DFT results

amorphous-state HfF$_4$, reaction Hf(CH3)2* + F* + Al(CH3)3(g) → Hf(CH3)3* + AlF(CH3)2(g) at a top Hf atom (originally bonded to 6 F), surface unit cell of 1.39 nm² by ωB97M-V//r2SCAN+rVV10 (remark: not checked against measurements; one site of one small amorphous model) => reaction energy of the ligand's uptake 0.71 eV
clean w-ZnO(10$\bar{1}$0), reaction ZnCl2* + pyridine(g) → ZnCl2(py)* (py = pyridine) at a top Zn atom (originally bonded to 3 O), surface unit cell of 1.34 nm² by rev-vdW-DF2//r2SCAN+rVV10 (remark: not checked against measurements; a state may be metastable) => reaction energy of the ligand's uptake -1.20 eV
a-HfO$_2$ surface, F surface density 6.7 nm⁻², reaction HfBr* + F* + SiBr4(g) → HfBr2* + SiFBr3(g) at a top Hf atom (originally bonded to 5 F and 1 O), surface unit cell of 1.19 nm² by RPBE//r2SCAN+rVV10 (remark: not checked against measurements; a state may be metastable; one patch of a glass that a learned potential made; the surface is metastable, as it has a lower form) => reaction energy of the ligand's uptake 0.02 eV
β-ZrF$_4$($\bar{1}$11) surface, reaction Zr* + F* + Zn(C2H5)2(g) → Zr(C2H5)* + ZnF(C2H5)(g) at a top Zr atom (originally bonded to 6 F), surface unit cell of 1.80 nm² by rev-vdW-DF2//r2SCAN+rVV10 (remark: not checked against measurements) => reaction energy of the ligand's uptake 1.09 eV
α-AlF3(01-12) with one added AlF3 unit, reaction Al* + F* + Sn(acac)2(g) → Al(acac)* + SnF(acac)(g) at the added Al atom (originally bonded to 5 F), 1.92 nm² cell by r2SCAN+rVV10 (remark: not checked against measurements; a state may be metastable) => reaction energy of the ligand's uptake -1.03 eV
GaN(0001), with three F for every four top Ga atoms, reaction Ga* + F* + Hacac(g) → Ga(acac)* + HF(g) at a top Ga atom (originally bonded to 3 N and 3 F), surface unit cell of 1.40 nm² by HSE06-D3(BJ)//r2SCAN+rVV10 (remark: not checked against measurements; the polar slab has an unscreened field) => reaction energy of the ligand's uptake -1.86 eV
NiCl$_2$(10$\bar{1}$4) facet, reaction Ni(CO)* + CO(g) → Ni(CO)2* at a top Ni atom (originally bonded to 5 Cl), surface unit cell of 1.44 nm² by ωB97M-V//r2SCAN+rVV10 (remark: not checked against measurements) => reaction energy of the ligand's uptake 0.40 eV
GaF$_3$(01$\bar{1}$2) with one added GaF$_3$ unit, reaction GaCl2* + F* + HCl(g) → GaCl3* + HF(g) at the added Ga atom (originally bonded to 6 F), surface unit cell of 2.01 nm² by RPBE//r2SCAN+rVV10 (remark: not checked against measurements) => reaction energy of the ligand's uptake 0.00 eV
CuCl$_2$(001) facet, reaction Cu(N2H4)* + N2H4(g) → Cu(N2H4)2* at a top Cu atom (originally bonded to 4 Cl), surface unit cell of 1.67 nm² by rev-vdW-DF2//r2SCAN+rVV10 (remark: not checked against measurements; a lower magnetic state may exist; a state may be metastable; its electronic state is in doubt) => reaction energy of the ligand's uptake -1.26 eV
HfF$_4$(100) with one added HfF$_4$ unit, reaction Hf(hfac)* + F* + Hhfac(g) → Hf(hfac)2* + HF(g) at the added Hf atom (originally bonded to 6 F), surface unit cell of 1.52 nm² by RPBE//r2SCAN+rVV10 (remark: not checked against measurements) => reaction energy of the ligand's uptake 0.53 eV
bare alpha-Al$_2$O$_3$(0001), reaction Al* + iPrOH(g) → Al(OiPr)* + H* (on O) at a top Al atom (originally bonded to 3 O), surface unit cell of 1.37 nm² by RPBE//r2SCAN+rVV10 (remark: not checked against measurements) => reaction energy of the ligand's uptake -1.21 eV
MgCl2(10-14), reaction Mg(CH3)* + Cl* + CH4(g) → Mg(CH3)2* + HCl(g) at a top Mg atom (originally bonded to 5 Cl), 1.56 nm² cell by r2SCAN+rVV10 (remark: not checked against measurements) => reaction energy of the ligand's uptake 2.90 eV